ThRh<sub>3</sub>(111) (Pm-3m) on MoO<sub>2</sub>(101) (P4<sub>2</sub>/mnm) by r²SCAN+rVV10 -> work of separation per unit area 2.71 J m-2, shortest distance across the interface 2.06 Å
Cu(100) (Fm-3m) on BaCu<sub>2</sub>O<sub>2</sub>(001) (I4<sub>1</sub>/amd) by r²SCAN+rVV10 (remark: this method failed a lab check: work of separation) -> work of separation per unit area 1.44 J m-2
Al<sub>2</sub>O<sub>3</sub>(100) (C2/m) on SrO(100) (Fm-3m) by r²SCAN+rVV10 -> work of separation per unit area 0.741 J m-2, shortest distance across the interface 1.90 Å, interface dipole potential step ΔV 2.23 eV
WS<sub>2</sub>(0001) (P6<sub>3</sub>/mmc) on Be<sub>2</sub>C(111) (Fm-3m) by r²SCAN+rVV10 -> work of separation per unit area 0.717 J m-2, shortest distance across the interface 2.29 Å, interface dipole potential step ΔV 0.732 eV
TiRe(110) (Pm-3m) on RuAl(110) (Pm-3m) by r²SCAN+rVV10 -> work of separation per unit area 6.07 J m-2, shortest distance across the interface 2.60 Å, interfacial contact potential 0.168 eV
I4/mmm CaO2(001) on Pbam Ca2SnO4(101) by r²SCAN+rVV10 -> work of separation per unit area 0.812 J m-2, shortest distance across the interface 2.29 Å, interface dipole potential step ΔV 0.371 eV
SrHg(110) (Pm-3m) on Ir<sub>3</sub>Si(110) (I4/mcm) by r²SCAN+rVV10 -> work of separation per unit area 3.04 J m-2, shortest distance across the interface 2.74 Å, interfacial contact potential -2.39 eV
Nb(110) (Im-3m) on AlAs(110) (F-43m) by r²SCAN+rVV10 (remark: this method failed a lab check: work of separation) -> work of separation per unit area 2.47 J m-2
SrF₂ (111) [Fm3̄m] with a Rb₂PtCl₆ (111) [Fm3̄m] overlayer by r²SCAN+rVV10 -> work of separation per unit area 0.339 J m-2, shortest distance across the interface 2.63 Å, interface dipole potential step ΔV -0.320 eV
K₂PtCl₆ (110) [Fm3̄m] with a Pd (111) [Fm3̄m] overlayer, lattice match 3 by r²SCAN+rVV10 (remark: this method failed a lab check: work of separation) -> work of separation per unit area 0.597 J m-2
Sn(100) on S-ended Ti2SC(0001) (211 MAX structure) by r²SCAN+rVV10 -> interface separation energy 1.05 J m-2, metal–substrate work of adhesion W<sub>a</sub> (not exceeding 2σ_metal) 1.05 J m-2, Young's contact angle 39.1 degrees, interfacial spacing d 2.64 Å
ZrB<sub>2</sub>(0001) (P6/mmm) on BaCu<sub>2</sub>O<sub>2</sub>(112) (I4<sub>1</sub>/amd) by r²SCAN+rVV10 (remark: this method failed a lab check: work of separation) -> work of separation per unit area 3.75 J m-2
ZnSe(110) (F-43m) on BaO(100) (Fm-3m), coincidence cell 2 by r²SCAN+rVV10 -> work of separation per unit area 0.619 J m-2, shortest distance across the interface 1.91 Å, interface dipole potential step ΔV 2.78 eV
Pd(111)/zircon-type HfSiO<sub>4</sub>(100) stack by r²SCAN+rVV10 (remark: this method failed a lab check: a work of adhesion's change between two substrates) -> interface separation energy 1.01 J m-2, metal–substrate work of adhesion W<sub>a</sub> (not exceeding 2σ_metal) 1.01 J m-2, Young's contact angle 118 degrees
W(110) (Im-3m) on BaO(100) (Fm-3m) by r²SCAN+rVV10 (remark: this method failed a lab check: work of separation) -> work of separation per unit area 1.24 J m-2
P-1 Mg2V2O7(001) on P42/mnm TiO2(100) by r²SCAN+rVV10 -> work of separation per unit area 0.836 J m-2, shortest distance across the interface 1.94 Å, interface dipole potential step ΔV 0.414 eV
SiC(110) (F-43m) on NaHF<sub>2</sub>(11-20) (R-3m) by r²SCAN+rVV10 -> work of separation per unit area 2.61 J m-2, shortest distance across the interface 1.09 Å, interface dipole potential step ΔV 2.52 eV
Gd<sub>2</sub>Sn<sub>2</sub>O<sub>7</sub>(110) (Fd-3m) on InP(110) (F-43m) by r²SCAN+rVV10 -> work of separation per unit area 0.673 J m-2, shortest distance across the interface 1.64 Å, interface dipole potential step ΔV -0.660 eV
PtAs<sub>2</sub>(100) (Pa-3) on RuAs<sub>2</sub>(101) (Pnnm) by r²SCAN+rVV10 -> work of separation per unit area 2.63 J m-2, shortest distance across the interface 2.42 Å, interface dipole potential step ΔV 0.211 eV
W<sub>2</sub>B(101) (I4/mcm) on Ba<sub>2</sub>ZnSb<sub>2</sub>(110) (Ibam) by r²SCAN+rVV10 (remark: this method failed a lab check: work of separation) -> work of separation per unit area 1.79 J m-2
BaTe<sub>2</sub>(100) (I4/mcm) on BaAu<sub>2</sub>P<sub>4</sub>(111) (Fddd) by r²SCAN+rVV10 -> work of separation per unit area 1.00 J m-2, shortest distance across the interface 2.56 Å
PtSb(10-11) (P6<sub>3</sub>/mmc) on ScPdSb(100) (F-43m) by r²SCAN+rVV10 (remark: this method failed a lab check: work of separation) -> work of separation per unit area 2.27 J m-2
I4/mcm BaTe2(100) on P63/mmc MoTe2(0001) by r²SCAN+rVV10 -> work of separation per unit area 0.308 J m-2, shortest distance across the interface 3.19 Å, interface dipole potential step ΔV 0.129 eV
Nb<sub>5</sub>Te<sub>4</sub>(110) (I4/m) on In(001) (I4/mmm) by r²SCAN+rVV10 -> work of separation per unit area 0.694 J m-2, shortest distance across the interface 2.97 Å, interfacial contact potential -0.0991 eV